DFT results

crystal; system; theory; avg. Ir-Ti bond length, deposit–substrate [Å]
fcc Ir(111) with one adsorbed Ti atom per cell; 102 Å² surface cell; DFT (r2SCAN); 2.37